Q: What does optB86b-vdW give for fcc Hf?
A: The calculated band gap is 0.00 eV.
In experiments on Hf (hcp, P63/mmc), the band gap is 0 eV (a metal, no gap).

Task: estimate the DFT-PBE result for a neutral Co vacancy (4-fold site) in Co3O4 (Fd-3m) (28-atom cell) (remark: doubtful: the moment doesn't fit the electron count, so bands are partly filled on this k-mesh).
Answer: net spin magnetic moment per cell 1.672 μ_B and largest atomic spin magnetic moment 2.352 μ_B

Q: What does DFT-HSE06 give for an isolated sheet of ordered BiSbTe0.5Se2.5?
A: The ionisation energy is 6.00 eV.

Q: What does DFT (LDA) give for BiSbSTe2 (C2/m)?
A: The calculated smallest valence-to-conduction band gap at the same k-point is 0.344 eV.